r2SCAN meta-GGA predicts that Ag5SF4 in I4/m has an ε_2^inter(3 eV) of 1.5 and an ε_2^inter(5 eV) of 3.0.
r2SCAN meta-GGA gives Sc2SrS4 in Cmcm a V_zz at the Sr nucleus of 4.90 ×10²¹ V/m², an EFG asymmetry parameter η at the Sr site of 0.03, an abs(C_Q) for Sr of 36.1 MHz, a highest Sr NQR frequency of 6.02 MHz, a V_zz at the Sc nucleus of -2.72 ×10²¹ V/m² and an EFG asymmetry parameter η at the Sc site of 0.34.
r2SCAN meta-GGA gives Al4Ni2HfLa in Amm2 a volume-normalised absorption cross-section of a small spherical particle in water over 400–700 nm of 14 μm²/μm³ and a volume-normalised absorption cross-section of a small spherical particle in water over 700–1350 nm of 4.2 μm²/μm³.
r2SCAN+rVV10 predicts that C16H14N2O3S2 in P-1 has an electron effective mass at 3° from the b axis of 11 m₀ and a m_n* at 4° to the bc-plane normal of 25 m₀.
r2SCAN meta-GGA gives PtRh4Mg5 in P4/mmm (remark: metallic, and in good metals electrons carry most of the heat) a bulk/shear modulus ratio of 1.99, a longitudinal speed of sound of 5.17 km s⁻¹, a transverse wave speed c_T of 2.83 km s⁻¹, a v_m of 3.16 km s⁻¹, a θ_Debye of 383 K and a minimum lattice contribution to the thermal conductivity of 1.0 W/m-K.
r2SCAN meta-GGA gives Al2ZnMg2 in P4/mbm a calculated electronic band gap of 0.00 eV.
r2SCAN meta-GGA gives Fe17Ho2C3 in R-3m an elastic stiffness constant C11 of 256 GPa, an elastic stiffness constant C12 of 95.0 GPa, an elastic stiffness constant C13 of 97.4 GPa, an elastic stiffness constant C33 of 309 GPa, an elastic stiffness constant C44 of 77.8 GPa and an elastic stiffness constant C14 of -0.6 GPa.
r2SCAN meta-GGA gives HfLa6O12 in R-3 a g(E_F) of 0.47 per eV per atom.
r2SCAN meta-GGA gives Nb2Ti2LaNa3O12 in C2 an enthalpy of formation of -3.02 eV per atom.
r2SCAN meta-GGA gives Nb4AuC2 in Cmcm a 450 nm reflectance of 48 %, a 550 nm reflectance of 51 %, a 633 nm reflectance of 56 % and a 650 nm reflectance of 56 %.
r2SCAN+rVV10 gives Re3Te4Cl in P-1 a mean Bader charge on rhenium atoms of 0.40 e, a mean Bader charge on tellurium atoms of -0.15 e and a mean Bader charge on chlorine atoms of -0.60 e.
r2SCAN+rVV10 gives Cs3K2P4 in C2/m a m* of holes at 3° from the c-axis of 1.2 m₀, a hole effective mass along b of 3.4 m₀ and a hole eff. mass (3° from bc-plane normal) of 8.2 m₀.